crystal, method, remark, log10 of the thermal desorption rate constant k_des in s⁻¹ at 200 °C, log10 of the thermal desorption rate constant k_des in s⁻¹ at 300 °C, log10 of the thermal desorption rate constant k_des in s⁻¹ at 400 °C
adsorbed BH3 on Mo(110), detailed balance with unit sticking on RPBE//rev-vdW-DF2, the same calculation in rev-vdW-DF2 missed its lab check on binding energies, -8.8, -4.4, -1.3
Cl atom adsorbed on the Al/Rh-terminated (110) surface of RhAl, detailed balance with unit sticking on r2SCAN+rVV10//rev-vdW-DF2, the same calculation in rev-vdW-DF2 missed its lab check on binding energies, -24.6, -17.9, -13.1
CH3I adsorbed on Si-terminated IrSi(011) (axes b < a < c), detailed balance with unit sticking on rev-vdW-DF2, this method missed its lab check on binding energies, 8.9, 9.9, 10.6
Si2Cl6 on the Co/Si-terminated (110) surface of CoSi2, detailed balance with unit sticking on optB88-vdW//rev-vdW-DF2, the same calculation in rev-vdW-DF2 missed its lab check on binding energies, 9.7, 10.9, 11.7
adsorbed SiCl(CH3)3 on W(110), detailed balance with unit sticking on r2SCAN+rVV10//rev-vdW-DF2, the same calculation in rev-vdW-DF2 missed its lab check on binding energies, 8.0, 9.3, 10.2
HCl adsorbed on Si-terminated tetragonal MoSi2(112), detailed balance with unit sticking on r2SCAN+rVV10//rev-vdW-DF2, the same calculation in rev-vdW-DF2 missed its lab check on binding energies, 11.3, 11.7, 12.0
adsorbed PtF5 on Pt(111), detailed balance with unit sticking on rev-vdW-DF2, this method missed its lab check on binding energies, -19.2, -12.8, -8.3
SiF4 adspecies on the Si termination of NbSi2(10-12), detailed balance with unit sticking on rev-vdW-DF2, this method missed its lab check on binding energies, 12.9, 13.2, 13.3
AlH(CH3)Br adsorbed on the Al-terminated (110) surface of γ-TiAl, detailed balance with unit sticking on RPBE//rev-vdW-DF2, "the same calculation in rev-vdW-DF2 missed its lab check on binding energies; some starts fell apart, so it may be short-lived", 5.5, 7.5, 9.0
adsorbed HCN on Ir(211), detailed balance with unit sticking on rev-vdW-DF2, this method missed its lab check on binding energies, -4.5, -0.9, 1.6
C2H6 adspecies on the Al termination of RuAl(100), detailed balance with unit sticking on rev-vdW-DF2, this method missed its lab check on binding energies, 11.9, 12.1, 12.2
"CO2* on the Si-terminated RhSi(011) surface (MnP structure type, axes b < a < c)", detailed balance with unit sticking on optB88-vdW//rev-vdW-DF2, the same calculation in rev-vdW-DF2 missed its lab check on binding energies, 8.3, 9.6, 10.5